With DFT-r2SCAN, we obtain for FeRu2Al [R-3m, rhombohedral] a density of 9.034 g/cm³, a mean distance to the nearest neighbour of 2.570 Å, a lattice constant a of 4.196 Å, a lattice constant c of 10.31 Å and a mean distance from the Fe site to its 8 nearest neighbours of 2.572 Å.
With DFT-r2SCAN, we obtain for GaAl4Sb2As3 [R3m, rhombohedral] a density of 4.222 g/cm³, a mean distance to the nearest neighbour of 2.509 Å, a lattice constant a of 4.156 Å, a lattice constant c of 50.95 Å and a mean distance from the Sb site to its 4 nearest neighbours of 2.613 Å.